crystal, symmetry, case, theory, remark, "relaxation energy in charge state -1, from the equilibrium geometry of charge state -2 [eV]", mean number of phonons emitted (Huang–Rhys factor) on relaxing in charge state -1 from the charge -2 geometry, "effective phonon energy at charge -1, -1/-2 configuration coordinate [meV]", "relaxation energy in charge state -2, from the equilibrium geometry of charge state -1 [eV]", mean number of phonons emitted (Huang–Rhys factor) on relaxing in charge state -2 from the charge -1 geometry, "effective phonon energy at charge -2, -1/-2 configuration coordinate [meV]"
monoclinic HfO2, P21/c, "interstitial C, net spin 1 μB at charge -1 and 0 μB at charge -2, in a metastable form at charge -1", r2SCAN meta-GGA, one charge is never the lowest (negative U); such values missed their lab check, 1.05, 32, 27, 1.09, 29, 32